Computed values

Formula & Symmetry & System & Method & Remark & Result \\
\hline
FeSc$_2$Mg (110) & P4/mmm & film thickness 8.8 Å & HSE06 & - & calculated band gap 0.00 eV \\
Ni$_5$PdTe$_4$Se$_4$ & Imm2 & - & r²SCAN & - & density 7.240 g/cm³; mean distance to the nearest neighbour 2.429 Å; lattice constant a 7.230 Å; lattice constant b 7.477 Å; lattice constant c 10.40 Å; mean distance from Se to its 4 nearest neighbours 2.425 Å \\
Ru5Co2 & R-3m & Ni substituting for Ru (site 3 of 3), 5% Ni & rMS-RPBEl & - & density of states within about 0.4 eV of the Fermi level 1.053 states/eV per atom; spin polarisation near the Fermi level -15.25 %; net spin moment of the cell 14.89 μB; largest spin moment on one atom 1.817 μB \\
In$_2$Se (0001) & P6$_3$/mmc & film thickness 22.5 Å & LDA & - & calculated band gap 0.00 eV \\
SnHf$_4$C$_2$Se (11$\bar{2}$0) & P$\bar{6}$m2 & film thickness 8.4 Å & PET-OMat-S (machine-learned potential) & - & surface energy 1.94 J/m² \\
AlTi$_4$N$_3$ MAX phase & - & calcium-for-titanium substitution (3-fold site), with 3.12% calcium & HSE06 & doubtful & net spin moment of the cell 0.500 μB; largest spin moment on one atom 0.077 μB \\
ZnSe & - & rhodium-for-zinc substitution, 1 of 16 replaced & PBEsol+DMFT & - & largest lasting moment of a d shell in the paramagnet 2.293 μB; largest instantaneous moment of a d shell 2.409 μB \\
Ti6Ta2Mo & P-3 & (11-20) surface, 15.7 Å film & r²SCAN & - & density of states within about 0.2 eV of the Fermi level 1.081 states/eV per atom \\
Ga$_2$Zr$_2$La & I4/mmm & - & PBEsol & - & density of states within about 0.4 eV of the Fermi level 1.133 states/eV per atom \\
Ag5Al & P-62m & (10-10) surface, 8.6 Å film & EAM (force field) & - & surface energy 1.09 J/m² \\
antiperovskite Sr3SnO & Pm-3m & Se substituting for Sn, 1 in 8 & TM & doubtful: it includes the strain energy of another functional's geometry & substitution energy -0.27 eV \\
Cu$_3$Pt$_6$WMo$_2$ & Cmmm & - & PBEsol & - & density of states within about 0.4 eV of the Fermi level 0.541 states/eV per atom; shear modulus (Hill average) 121.1 GPa; Young's modulus (Hill average) 313.8 GPa; highest zone-centre vibration of the computed cell 239.6 cm⁻¹; energy of mixing from WPt2Cu and MoPt2Cu in the P4/mmm structure -1.717 meV/atom; Poisson's ratio (Hill average) 0.295 \\